DFT results

Crystal  Case  Functional  Remark  Al-C bond length within the adsorbate [Å]  Al-H bond length within the adsorbate [Å]
AlH(CH3)2 adsorbed on Al-terminated θ-CuAl2(001) precovered with 3.8 (Cp) per nm²  1.83 nm² cell  rev-vdW-DF2  the surface itself rearranges; an adsorbed state may be short-lived; the search may have missed a lower arrangement of the layer  1.98  1.61